Calculated properties

At the DFT (r2SCAN) level, Pb6SnS7 [R-3m] shows a lowest optical phonon frequency at Γ (imaginary shown as negative) of -34.01 cm⁻¹. At the DFT (PBEsol) level, InAl3P2SbAs [Amm2] shows a lowest optical phonon frequency at Γ (imaginary shown as negative) of 21.23 cm⁻¹. At the PET-OMAD-S (machine-learned potential) level, ZnTl2Se4 [I-4] shows a lowest optical phonon frequency at Γ (imaginary shown as negative) of 50.76 cm⁻¹, a direction-averaged lattice contribution to the thermal conductivity at 300 K of 2.201 W/m-K, a lattice contribution to the thermal conductivity normal to the c axis at 300 K of 2.254 W/m-K, a lattice thermal conductivity in the c direction at 300 K of 2.096 W/m-K and an isotopically pure lattice thermal conductivity κ_pure at 300 K, averaged over x, y and z of 2.229 W/m-K. According to non-SCC DFTB (tight binding), α-quartz silicon(IV) oxide has a lowest optical phonon frequency at Γ (imaginary shown as negative) of 110.4 cm⁻¹. At the hybrid DFT (HSE06) level, fluorite-type PtGa2 [Fm-3m] (+2% uniaxial strain along [001], other dimensions held) shows a lowest optical phonon frequency at Γ (imaginary shown as negative) of 153.9 cm⁻¹. According to SevenNet-l3i5 (machine-learned potential), ZrWCoSi2 [I-4m2] (-1.5% isotropic strain within the (110) plane) has a lowest optical phonon frequency at Γ (imaginary shown as negative) of 92.74 cm⁻¹. According to DFT (r2SCAN), pyrochlore Lu2V2O7 [Fd-3m] (at 9 GPa) has a lowest optical phonon frequency at Γ (imaginary shown as negative) of 31.65 cm⁻¹. At the DFT (r2SCAN) level, In3AlAs2Sb2 [P3m1] (under 2 GPa) shows a lowest optical phonon frequency at Γ (imaginary shown as negative) of 25.44 cm⁻¹. According to hybrid DFT (HSE06), Nb2Ru [P-3m1] (under 6 GPa) has a lowest optical phonon frequency at Γ (imaginary shown as negative) of 189.8 cm⁻¹. At the hybrid DFT (HSE06) level, Hf2S [P63/mmc] (+1.5% biaxial strain in the (0001) plane) shows a lowest optical phonon frequency at Γ (imaginary shown as negative) of 80.89 cm⁻¹. According to HSE12, BeMg3TeS3 [R3m] has a lowest optical phonon frequency at Γ (imaginary shown as negative) of 98.32 cm⁻¹. At the r2SCAN+rVV10 level, WF5 (tungsten(V) fluoride) [C2/c] (-1.2% isotropic strain within the (001) plane) shows a lowest optical phonon frequency at Γ (imaginary shown as negative) of 66.58 cm⁻¹. At the DFT (r2SCAN) level, KNaLiVS4 [I-4] shows a lowest optical phonon frequency at Γ (imaginary shown as negative) of 79.65 cm⁻¹, a one-third of the trace of the high-frequency dielectric tensor of 4.462 and a directionally averaged long-wavelength refractive index of 2.112. At the DFT (r2SCAN) level, LuTaO4 (lutetium orthotantalate) [P2/c] shows a lowest optical phonon frequency at Γ (imaginary shown as negative) of 93.18 cm⁻¹. At the DFT (r2SCAN) level, Pb3S2Se [I4/mmm] (under 1 GPa) shows a lowest optical phonon frequency at Γ (imaginary shown as negative) of 22.69 cm⁻¹. At the hybrid DFT (HSE06) level, MnSbO2I [P21/m] (on the lattice of CdSbO2I) shows a lowest optical phonon frequency at Γ (imaginary shown as negative) of 38.61 cm⁻¹. According to DFT (LDA), CdSn3Se4 [P4/mmm] has a lowest optical phonon frequency at Γ (imaginary shown as negative) of 26.30 cm⁻¹. According to DFT (r2SCAN), Pt5Au [P4/mmm] has a lowest optical phonon frequency at Γ (imaginary shown as negative) of 42.41 cm⁻¹. At the DFT (PBEsol) level, TiMo3Si2C6 [P3m1] (+0.75% uniaxial strain parallel to [0001]) shows a lowest optical phonon frequency at Γ (imaginary shown as negative) of 43.88 cm⁻¹. At the EAM (force field) level, TaMo5 [P2/m] shows a lowest optical phonon frequency at Γ (imaginary shown as negative) of 143.0 cm⁻¹. According to DFT (r2SCAN), In4AuCu [I422] has a lowest optical phonon frequency at Γ (imaginary shown as negative) of 53.23 cm⁻¹. According to DFT (PBEsol), GaAl3P2As2 [Pmm2] (under 3 GPa) has a lowest optical phonon frequency at Γ (imaginary shown as negative) of 72.48 cm⁻¹, a direction-averaged lattice contribution to the thermal conductivity at 300 K of 31.18 W/m-K and an isotopically pure lattice thermal conductivity κ_pure at 300 K, averaged over x, y and z of 31.46 W/m-K. According to hybrid DFT (HSE06), MgIn3O [Pm-3m] (using the MgY3O cell parameters) has a lowest optical phonon frequency at Γ (imaginary shown as negative) of -161.0 cm⁻¹. At the DFT (PBEsol) level, CsAg2RhF6 [R-3] (-0.8% uniaxial strain parallel to [11-20]) shows a lowest optical phonon frequency at Γ (imaginary shown as negative) of 41.24 cm⁻¹, a one-third of the trace of the high-frequency dielectric tensor of 3.302 and a directionally averaged long-wavelength refractive index of 1.817. According to DFT (r2SCAN), gurimite (barium orthovanadate) (-0.75% uniaxial strain parallel to [1-100]) has a lowest optical phonon frequency at Γ (imaginary shown as negative) of 41.26 cm⁻¹, a one-third of the trace of the high-frequency dielectric tensor of 3.686 and a directionally averaged long-wavelength refractive index of 1.920. According to DFT (PBEsol), Ba2CrSbO6 [Fm-3m] has a lowest optical phonon frequency at Γ (imaginary shown as negative) of 42.62 cm⁻¹. According to DFT (r2SCAN), Sc4In3N7 [R3m] (-4.5% uniaxial strain parallel to [0001]) has a lowest optical phonon frequency at Γ (imaginary shown as negative) of 75.27 cm⁻¹, a one-third of the trace of the high-frequency dielectric tensor of 8.510 and a directionally averaged long-wavelength refractive index of 2.917. At the HSEsol level, YNiB2 [Amm2] ([100] axis strained by +2.25%, remaining dimensions unchanged) shows a lowest optical phonon frequency at Γ (imaginary shown as negative) of 137.9 cm⁻¹. At the DFT (PBEsol) level, Cd7S2Te5 [R3m] shows a lowest optical phonon frequency at Γ (imaginary shown as negative) of 17.02 cm⁻¹, a direction-averaged lattice contribution to the thermal conductivity at 300 K of 2.969 W/m-K, a lattice contribution to the thermal conductivity normal to the c axis at 300 K of 3.039 W/m-K, a lattice thermal conductivity in the c direction at 300 K of 2.830 W/m-K and an isotopically pure lattice thermal conductivity κ_pure at 300 K, averaged over x, y and z of 3.002 W/m-K. At the DFT (PBEsol) level, YCd2SbO6 [R3] (on the lattice of YCd2BiO6) shows a lowest optical phonon frequency at Γ (imaginary shown as negative) of 79.80 cm⁻¹. According to DFT (PBEsol), Ni3InSi2 [P6/mmm] has a lowest optical phonon frequency at Γ (imaginary shown as negative) of 61.22 cm⁻¹, a basal-plane ρe-ph at 300 K of 25.91 micro-ohm cm, an e-ph resistivity at 300 K (I ∥ c) of 8.915 micro-ohm cm, an electron-phonon coupling constant λ of 0.330 and an electronic mean free path ℓ at 300 K of 9.976 nm. According to DFT (PBEsol), Rb2YBiTe4 [P2/m] has a lowest optical phonon frequency at Γ (imaginary shown as negative) of 34.02 cm⁻¹, a one-third of the trace of the high-frequency dielectric tensor of 8.519 and a directionally averaged long-wavelength refractive index of 2.919.